{"formula": "InAlSb2", "sg": "P-4m2", "case": "Si_{Al} defect, -2.25% (001) epitaxial strain, dopant fraction 1/8", "xc": "MACE-MPA-0+D3(BJ) (machine-learned potential)", "ΔE_sub [eV]": 0.9}